## Na$_3$KS$_4$O$_{10}$ [Pm, monoclinic]
DFT-PBEsol results
remark: doubtful: the cell and its end members may not have kept one structure
alloy formation enthalpy from the P21/m parent compounds K$_2$S$_2$O$_5$ and Na$_2$S$_2$O$_5$: 15.43 meV per atom